Calculated properties

Im-3m Cr(100) on Ia-3 Gd2O3(110); r2SCAN+rVV10 with HSE06 band edges (remark: this method failed a lab check: a barrier's change between two metals on one substrate; 4f levels left out); electron injection barrier: 1.02 eV; hole injection barrier: 4.37 eV
bilayer TiTe3; r2SCAN+rVV10; layer-breathing force constant per unit area (K_z): 57.2 GPa/nm; shear stiffness K_s: 13.2 GPa/nm; van der Waals gap (nucleus to nucleus): 3.35 Å
Pt (100) grown on PdS (001); r2SCAN+rVV10; shortest interatomic distance across the interface: 2.24 Å; interfacial dipole shift: 0.478 eV
LaRu2 (100) grown on MgTe (11-20); r2SCAN+rVV10; shortest interatomic distance across the interface: 2.66 Å; interfacial dipole shift: -0.681 eV
Ti5O (C2/c); r²SCAN; calculated electronic band gap: 0.00 eV
Ir (111) grown on Sr3P2O8 (0001); r2SCAN+rVV10; shortest interatomic distance across the interface: 2.98 Å; interfacial dipole shift: 2.18 eV
R-3m LiCoO2(0001) on I-42d CuAlSe2(103); r2SCAN+rVV10; work of separation: 0.653 J/m²; shortest interatomic distance across the interface: 1.88 Å; interfacial dipole shift: -1.97 eV
TiCrC2 (P63/mmc, No. 194); r²SCAN; calculated electronic band gap: 0.00 eV
cubic CsPbBr3 (100) grown on AgAlO2 (10-10); r2SCAN+rVV10; work of separation: 0.589 J/m²; shortest interatomic distance across the interface: 2.64 Å; interfacial dipole shift: -0.294 eV
TlInS2 (0001) grown on Ge (100); r2SCAN+rVV10; shortest interatomic distance across the interface: 2.71 Å; interfacial dipole shift: -1.04 eV
P63/mmc Ti2AlC(0001) on Fm-3m HfO2(111); r2SCAN+rVV10 (remark: this method failed a lab check: work of separation); work of separation: 2.19 J/m²
LiZnN (110) grown on AlInP2 (100) [zincblende (110)], coincidence cell 3; r2SCAN+rVV10; work of separation: 1.42 J/m²; shortest interatomic distance across the interface: 1.73 Å; interfacial dipole shift: -1.77 eV
BaGeF6 (11-20) with a Ta4N5 (100) overlayer; r2SCAN+rVV10 with HSE06 band edges (remark: this method failed a lab check: a barrier's change between two metals on one substrate); electron injection barrier: 2.13 eV; hole injection barrier: 6.42 eV
ScPt3 (100) grown on YPt3 (100), coincidence cell 2; r2SCAN+rVV10; work of separation: 5.24 J/m²; shortest interatomic distance across the interface: 2.78 Å; V_CPD: -0.887 eV
β-(Al0.375Ga0.625)2O3/β-AlGaO3 heterojunction, coherently strained to (010)-oriented β-AlGaO3; a dielectric-dependent hybrid + SOC; conduction band offset E_c(β-AlGaO3) − E_c(β-(Al0.375Ga0.625)2O3): 0.339 eV; calculated band gap E_g of β-(Al0.375Ga0.625)2O3: 6.04 eV; calculated band gap E_g of β-AlGaO3: 6.41 eV
PdCoO2 (0001) grown on Y6WO12 (10-11); r2SCAN+rVV10; shortest interatomic distance across the interface: 2.08 Å; interfacial dipole shift: 0.945 eV
FeCo3Al2 (P4/mmm); r²SCAN; B_0: 189 GPa
cubic TaN (100) grown on KCl (100); r2SCAN+rVV10; shortest interatomic distance across the interface: 2.95 Å; interfacial dipole shift: 1.72 eV
Ta3Cr deposited on a-ZrO2; r²SCAN (remark: a learned potential made the glass); metal work function after separation from the dielectric: 3.98 eV; unrelaxed W_sep: 3.50 J/m²
PdSe2 (001) grown on MgGeP2 (001); r2SCAN+rVV10; work of separation: 0.586 J/m²; shortest interatomic distance across the interface: 2.60 Å; interfacial dipole shift: 0.243 eV
TiN (100) grown on Ba3Nb2O8 (0001); r2SCAN+rVV10 (remark: this method failed a lab check: work of separation); work of separation: 0.584 J/m²
P-3m1 SrZn2As2(0001) on P-3m1 MgI2(0001); r2SCAN+rVV10; work of separation: 0.303 J/m²; shortest interatomic distance across the interface: 3.16 Å; interfacial dipole shift: 1.05 eV
LaFeO3 (100) with a Pt (110) overlayer; r2SCAN+rVV10 with HSE06 band edges (remark: this method failed a lab check: a barrier's change between two metals on one substrate); electron injection barrier: 2.13 eV; hole injection barrier: 1.52 eV
Cmcm NbB(001) on Pnma SnSe(100); r2SCAN+rVV10 (remark: this method failed a lab check: work of separation); work of separation: 1.67 J/m²